DFT results

Formula	Symmetry	Theory	Remark	Result
K2InGaTe4	I-4	PBEsol+D3(BJ)	doubtful: it relaxed to a cell whose proportions differ from the given one's by over 8%	formation energy -0.57 eV per atom
Al2Mo3Ti3	R32, No. 155	EAM (force field)	-	bulk elastic modulus 145 GPa
NiPtS4	P-1, No. 2	r2SCAN+D3(BJ)	-	a 3.467 Å; lattice parameter b 5.968 Å; lattice constant c 6.009 Å; density ρ 6.210 g/cm3; average nearest-neighbor distance 2.288 Å; average distance d_avg from Ni to the 6 nearest atoms 2.280 Å
CuPt6Co4Fe	Pmm2, No. 25	PBEsol	-	formation energy -0.10 eV per atom